Calculated properties

Q: What does r2SCAN give for a Σ = 7 (123) boundary in molybdenum?
A: The interfacial energy of the grain boundary is 2.02 J/m² and the excess volume V_ex is 0.261 angstrom.

Task: estimate the r2SCAN result for the Cu Σ9(221) grain boundary with O at interstitial site 2 (2× supercell).
Answer: excess volume V_ex 0.436 angstrom and specific resistance 0.539 fΩ m²